We ran r²SCAN+U on calcite-type FeBO3 [R-3c] and found that its bulk over shear modulus is 1.89, its longitudinal sound speed is 8.89 km/s, its transverse sound speed is 4.95 km/s, its mean sound speed is 5.51 km/s, its Debye temperature is 789 K and its minimum lattice thermal conductivity is 2.4 W/(m K). Experiment gives it a longitudinal speed of sound of 9.385 km/s (trigonal, 298 K, Hill average from measured single-crystal stiffnesses, Brillouin scattering), a transverse speed of sound of 5.186 km/s (trigonal, 298 K, Hill average from measured single-crystal stiffnesses, Brillouin scattering) and a Debye temperature of 830.2 K (single crystal, 298 K, from elastic constants, Hill average from single-crystal elastic constants, Brillouin scattering).
When monoclinic BiSc6Te5 [C2/m] is calculated with r²SCAN+rVV10, the permittivity at 633 nm (ε1) is 3.3 and the permittivity at 633 nm (ε2) is 5.2.
We ran r²SCAN+U on Sr2MnCrO6 [Fm-3m] and found that its states at the Fermi level is 0.19 per eV per atom.
When LiPaBr6 [C2/m] is calculated with r²SCAN+rVV10, the volume is 31 Å³/atom.